DFT results

Crystal, Space group, System, Theory, Remark, E(α = 1 μm⁻¹) with SOC [eV]
ZnGa4Se5, P-3m1, "gap: HSE06, wavelength: 589, thickness: 500", "r2SCAN with spin-orbit coupling, by independent particles and with the shift to HSE06's gap, where absorption reaches 1 per μm", -, 1.86
Tc3GaAl2Si3, Pmmn, "gap: HSE06, wavelength: 1550, thickness: 500", "r2SCAN with spin-orbit coupling, by independent particles and with the shift to HSE06's gap, where absorption reaches 1 per μm", "by direct transitions alone, 0.54 eV above the indirect gap", 1.83